## Zr<sub>2</sub>AgIn intermetallic (P4/mmm, tetragonal)
DFT-r2SCAN results
remark: metallic, and in good metals electrons carry most of the heat
electronic thermal conductivity from the Wiedemann–Franz law at 300 K: 23 W m⁻¹ K⁻¹
ratio of bulk modulus to shear modulus: 2.71
longitudinal sound velocity v<sub>L</sub>: 4.42 km/s
transverse sound velocity: 2.20 km/s
mean sound speed: 2.47 km/s
Debye temperature (Θ<sub>D</sub>): 267 K
amorphous limit of the lattice thermal conductivity: 0.65 W m⁻¹ K⁻¹

## SnAg<sub>2</sub>BaTeS<sub>3</sub> (P1, triclinic)
r2SCAN+rVV10 results
shear modulus of elasticity: 14.0 GPa
elastic modulus: 36.5 GPa
ν: 0.31
calculated density: 5.39 g/cc
bulk modulus: 29.8 GPa
universal anisotropy index A^U: 0.97

## C6H12CuN2O4 (P21/c)
r2SCAN+rVV10 results
electron effective mass: 34.00 m_0

## zirconium rhodium boride ZrRh<sub>3</sub>B (Pm-3m, cubic)
DFT-r2SCAN results
volume-normalised absorption cross-section of a small spherical particle in water over 400–700 nm: 6.1 μm²/μm³
volume-normalised absorption cross-section of a small spherical particle in water over 700–1350 nm: 3.2 μm²/μm³

## OsBr4 (Pbca)
r2SCAN+rVV10 results
effective hole mass parallel to a: 3.2 m_0
hole effective mass along [001]: 10 m_0
effective hole mass parallel to b: 27 m_0

## C14H12CdN6O2S2 (P21/c)
r2SCAN+rVV10 results
V/N: 11.0 A^3/atom

## Ba<sub>3</sub>CaMg<sub>4</sub> intermetallic (P4/mmm, tetragonal)
DFT-r2SCAN results
width of the photon-energy range with hyperbolic dispersion: 0.00 eV
avg. Im ε<sub>inter</sub> for λ from 800 to 2500 nm: 23

## MgV<sub>2</sub>O<sub>5</sub>B (Pbam, orthorhombic)
r2SCAN+U results
maximum integrated spin magnetization within an atomic sphere: 2.10 μ_B
energy of the most stable non-altermagnetic spin configuration with respect to the most stable altermagnetic one: -40 meV per magnetic atom

## silver cobalt fluoride AgCoF<sub>3</sub> (C2/m, monoclinic)
DFT-HSE06 results
largest absolute integrated magnetization in any Co atomic sphere: 2.62 μ_B

## iron telluride Fe<sub>3</sub>Te<sub>2</sub> (Ibam, orthorhombic)
r2SCAN+rVV10 results
net magnetization: 0.00 μ_B/atom

## Co2NiPt3 (Cmmm)
DFT-r2SCAN results
Co-projected spin moment magnitude from a calculation with spin-orbit coupling: 2.19 μ_B
Ni-projected spin moment magnitude from a calculation with spin-orbit coupling: 0.94 μ_B
Pt-projected spin moment magnitude from a calculation with spin-orbit coupling: 0.39 μ_B
net μ<sub>spin</sub> (SOC): 6.13 μB per formula unit

## AgTcBr5 (C2/c)
r2SCAN+rVV10 results
minimum Tc–Br interatomic distance: 2.48 Å
minimum Ag–Br interatomic distance: 2.76 Å